DFT results

tetragonal Pd6CuNiZn4 (I4/mmm) by OFR2 (remark: doubtful: it includes the strain energy of another functional's geometry) -> energy of mixing from Pd3CuZn2 and Pd3NiZn2 in the P4/mmm structure 1.645 meV/atom